[r2SCAN meta-GGA] Al8GdMn4 (I4/mmm): zz component of the Gd electric-field-gradient tensor in its principal axis system = 9.66 ×10²¹ V/m², η of the EFG at Gd = 0.00, magnitude of C_Q(Gd) = 297 MHz, highest Gd NQR frequency = 148 MHz, zz component of the Mn electric-field-gradient tensor in its principal axis system = -6.01 ×10²¹ V/m², η of the EFG at Mn = 0.10
[r2SCAN meta-GGA] Hf4TiZn3 (P4/mmm): zz component of the Ti electric-field-gradient tensor in its principal axis system = 3.40 ×10²¹ V/m², η of the EFG at Ti = 0.00, magnitude of C_Q(Ti) = 20.3 MHz, highest Ti NQR frequency = 4.35 MHz
[r²SCAN+rVV10] RbLuMnS3 (Cmcm): zz component of the Rb electric-field-gradient tensor in its principal axis system = 2.88 ×10²¹ V/m², η of the EFG at Rb = 0.17, magnitude of C_Q(Rb) = 9.31 MHz, highest Rb NQR frequency = 4.68 MHz, zz component of the Lu electric-field-gradient tensor in its principal axis system = 9.70 ×10²¹ V/m², η of the EFG at Lu = 0.50
[r2SCAN meta-GGA] Au3Pt2Sc3 (P-62m): zz component of the Sc electric-field-gradient tensor in its principal axis system = 3.16 ×10²¹ V/m², η of the EFG at Sc = 0.23, magnitude of C_Q(Sc) = 16.8 MHz, highest Sc NQR frequency = 3.58 MHz
[r²SCAN+U] Cl6KPuSc (P-31c): zz component of the K electric-field-gradient tensor in its principal axis system = -0.182 ×10²¹ V/m², η of the EFG at K = 0.13, magnitude of C_Q(K) = 0.265 MHz, highest K NQR frequency = 0.133 MHz, zz component of the Sc electric-field-gradient tensor in its principal axis system = -0.81 ×10²¹ V/m², η of the EFG at Sc = 0.33
[r2SCAN meta-GGA] aluminum thallium sulfate (P-3m1): zz component of the Tl electric-field-gradient tensor in its principal axis system = 4.23 ×10²¹ V/m², η of the EFG at Tl = 0.00, zz component of the Al electric-field-gradient tensor in its principal axis system = 0.36 ×10²¹ V/m², η of the EFG at Al = 0.00, magnitude of C_Q(Al) = 1.28 MHz, highest Al NQR frequency = 0.383 MHz
[r²SCAN+rVV10] C6H4ClNO3 (P21/c): zz component of the N electric-field-gradient tensor in its principal axis system = -3.48 ×10²¹ V/m², η of the EFG at N = 0.84, magnitude of C_Q(N) = 1.72 MHz, highest N NQR frequency = 1.65 MHz, zz component of the Cl electric-field-gradient tensor in its principal axis system = 36.4 ×10²¹ V/m², η of the EFG at Cl = 0.14
[r2SCAN meta-GGA] ScPd4Ag3 (I4/mmm): zz component of the Sc electric-field-gradient tensor in its principal axis system = -0.34 ×10²¹ V/m², η of the EFG at Sc = 0.00, magnitude of C_Q(Sc) = 1.81 MHz, highest Sc NQR frequency = 0.388 MHz, zz component of the Pd electric-field-gradient tensor in its principal axis system = -6.29 ×10²¹ V/m², η of the EFG at Pd = 0.43
[r2SCAN meta-GGA] Ca2O8Pd3 (C2/m): zz component of the Ca electric-field-gradient tensor in its principal axis system = -3.10 ×10²¹ V/m², η of the EFG at Ca = 0.29, magnitude of C_Q(Ca) = 3.06 MHz, highest Ca NQR frequency = 0.649 MHz
[r2SCAN meta-GGA] BeO4RaSi (Cm): zz component of the Si electric-field-gradient tensor in its principal axis system = 0.181 ×10²¹ V/m², η of the EFG at Si = 0.88
[r2SCAN meta-GGA] LuNi4P2 (P42/mnm): zz component of the Lu electric-field-gradient tensor in its principal axis system = -7.77 ×10²¹ V/m², η of the EFG at Lu = 0.52, magnitude of C_Q(Lu) = 656 MHz, highest Lu NQR frequency = 137 MHz, zz component of the Ni electric-field-gradient tensor in its principal axis system = -1.55 ×10²¹ V/m², η of the EFG at Ni = 0.22
[r²SCAN+rVV10] C10H18CdN4O8 (C2/m): zz component of the Cd electric-field-gradient tensor in its principal axis system = 6.48 ×10²¹ V/m², η of the EFG at Cd = 0.96